{"formula": "Cs2SbOF5", "sg": "I4mm", "xc": "LDA", "remark": "doubtful", "hole mass (harmonic mean over directions) [m_e]": 3.151}